Task: estimate the SevenNet-l3i5 (machine-learned potential) result for TaMnRh$_{2}$ [P4/mmm, no. 123] (remark: doubtful: it relaxed to a cell whose proportions differ from the given one's by over 8%; without LO-TO splitting).
Answer: maximum zone-center phonon frequency (no LO-TO splitting) 301 cm^-1

Q: What does MACE-MPA-0 (machine-learned potential) give for Ca2RuAgO6 [R3] (remark: without LO-TO splitting)?
A: The maximum zone-center phonon frequency (no LO-TO splitting) is 641 cm^-1.

Task: estimate the PET-OMat-S (machine-learned potential) result for Ni$_{4}$Au$_{3}$ [I4/mmm, no. 139] (remark: without LO-TO splitting).
Answer: maximum zone-center phonon frequency (no LO-TO splitting) 238 cm^-1

Q: What does PET-OMAD-S+D3(BJ) (machine-learned potential) give for Ga$_{5}$P$_{2}$AsSb$_{2}$ [I$\bar{4}$m2, no. 119] (remark: without LO-TO splitting)?
A: The maximum zone-center phonon frequency (no LO-TO splitting) is 347 cm^-1.